Computed values

cleavage of the SiHFBr–H bond in gas-phase SiH2FBr
functional: PBE0-D3(BJ)//ωB97X-D3(BJ)
remark: not checked against measurements
BDE at 0 K: 3.72 eV

formation of the Co(CO)4⁺/SiCl3⁻ ion pair in electron collisions with free Co(SiCl3)(CO)4 molecules
functional: PBE0-D3(BJ)//ωB97X-D3(BJ)
remark: not checked against measurements; the double hybrid and the other functionals disagree; a ground state's spin is unsure
thermochemical threshold at 0 K: 7.07 eV